Computed values

## Ba₂AgAsO₆ in I4/m, No. 87
HISS results
electron effective mass: 2.28 electron masses

## Cs₂TaOI₄Br in I4mm, No. 107
r2SCAN+D3(BJ)-ATM results
electron effective mass: 0.91 electron masses

## Hf₂Pt₂GeSn in R3m, No. 160
MGGAC results
electron effective mass: 0.79 electron masses

## Li₇O₂I₃ in I4/mmm, No. 139
WC results
electron effective mass: 0.79 electron masses

## Be₂Hg₄TeSe₅ in Cm, No. 8
r2SCAN results
electron effective mass: 0.08 electron masses

## Ga₃AlBP₅ in R3m, No. 160
r2SCAN results
electron effective mass: 0.22 electron masses

## CdZn4STe4 in I-4
HLE16 results
electron effective mass: 0.17 electron masses

## CsRbHgGeSe₄ in I-4, No. 82
LDA results
electron effective mass: 0.26 electron masses

## CdZn₄Se₄Te in Cm, No. 8
PBEsol results
electron effective mass: 0.08 electron masses

## RbTl₂NbSe₄ in I-42m, No. 121
WC results
electron effective mass: 0.98 electron masses

## LiTlGeF6 in P312
PBEsol results
electron effective mass: 0.63 electron masses

## NiZrO₃ in R-3, No. 148
r2SCAN results
remark: doubtful
electron effective mass: 2.41 electron masses